{"compound": "ordered Si₀.₅Sn₀.₅", "space_group": "Fm3̄m", "system": "+1.5% biaxial strain parallel to (001), zero out-of-plane strain", "method": "DFT (PBE)", "remark": "without LO-TO splitting", "highest zone-center phonon [cm-1]": 191}